TaTiGe [I4/mmm]; HSE06; calculated band gap: 0.00 eV
In2O3 (indium oxide) [Pbcn, #60], +4.5% biaxial strain in (001), no Poisson relaxation; rev-vdW-DF2; calculated band gap: 0.33 eV; vs observed: unstrained In2O3 (Ia-3): band gap = 2.6 eV
BaAuAgGe2 [I-4m2, #119]; HSE03; calculated band gap: 0.00 eV
IrNiCuAl3 [P4mm, #99]; r2SCAN-L; calculated band gap: 0.00 eV